formula  symmetry  theory  calculated excess of the least direct gap over the band gap by DD-RSH-CAM [eV]
SrSc2F8  C2/m  DD-RSH-CAM with spin-orbit coupling  0.07
CdGaPS  R3m  DD-RSH-CAM with spin-orbit coupling  0.00
alumotantite (AlTaO4)  -  DD-RSH-CAM with spin-orbit coupling  0.03
Y3ScS6  #148  DD-RSH-CAM with spin-orbit coupling  0.07
rhombohedral LaAlO3  R-3c  DD-RSH-CAM with spin-orbit coupling  0.01
tetragonal Cu2S  -  DD-RSH-CAM with spin-orbit coupling  0.02
ordered In0.75Al0.25N  #8  DD-RSH-CAM with spin-orbit coupling  0.00
SnWO4  #33  DD-RSH-CAM with spin-orbit coupling  0.01
gugiaite (Ca2BeSi2O7)  -  DD-RSH-CAM  0.28
CuZn2AlTe4  #121  DD-RSH-CAM with spin-orbit coupling  0.00
Y2MoO6  #13  DD-RSH-CAM with spin-orbit coupling  0.03
SrWN3  #14  DD-RSH-CAM with spin-orbit coupling  0.21
Ca3PbS4  #166  DD-RSH-CAM with spin-orbit coupling  0.00
Cs2TeS2  #36  DD-RSH-CAM with spin-orbit coupling  0.03
orthorhombic InS  Pnnm  DD-RSH-CAM with spin-orbit coupling  0.59
Sr-gehlenite (Sr2Al2SiO7)  #35  DD-RSH-CAM with spin-orbit coupling  0.15
MgB4  #62  DD-RSH-CAM  0.40
Ca2Ti3O8  #12  DD-RSH-CAM  0.21
AlSiCN  #156  DD-RSH-CAM  0.83
zinc-blende CdS  F-43m  DD-RSH-CAM with spin-orbit coupling  0.00
CdZn2Se3  #9  DD-RSH-CAM with spin-orbit coupling  0.00
Ag2GaAlTe4  I-4  DD-RSH-CAM with spin-orbit coupling  0.00
Ag2W2O7  #2  DD-RSH-CAM with spin-orbit coupling  0.11